crystal  symmetry  method  result
LiFe2As2  P4mm, tetragonal  DFT-r2SCAN  average volume per atom 18.7 Å³ per atom
KLi2As  Pmmn  DFT-r2SCAN  ΔH_f -0.72 eV/atom
ScCrO2(OH)2  Fdd2  DFT-HSE06  largest local moment 2.48 Bohr magnetons; saturation magnetic polarisation J_s 0.00 T; energy gain of the FM state over the most stable alternative spin configuration -4 meV per magnetic atom
MgZnTe2  I-42d  DFT-r2SCAN  magnetic moment 0.00 Bohr magnetons per atom